Computed values

According to PBE0-D3(BJ), gaseous [Pb(OMe)2]2 has a d_min(Pb-O), central atom to ligand of 2.098 Å, a maximum Pb-O distance between the central atom and its ligands of 2.283 Å, a central Pb atomic charge from intrinsic atomic orbitals of 0.98 e, a Bader partial charge on the Pb centre of 1.31 e and a separation of the two central atoms of 3.642 Å. At the ωB97X-D3(BJ) level, gaseous Pb(OH)4⁺ (doublet, cation of: tetrahydroxolead) shows a minimum center–ligand bond length r(Pb–O) of 1.989 Å, a longest center-to-ligand Pb–O distance of 2.423 Å, a smallest O–Pb–O bond angle of 91 degrees and a maximum bond angle θ(O-Pb-O) of 122 degrees. According to PBE0-D3(BJ), gaseous Pb(OiPr)2 has a d_min(Pb-O), central atom to ligand of 2.067 Å, a maximum Pb-O distance between the central atom and its ligands of 2.090 Å, a central Pb atomic charge from intrinsic atomic orbitals of 0.96 e and a Bader partial charge on the Pb centre of 1.23 e.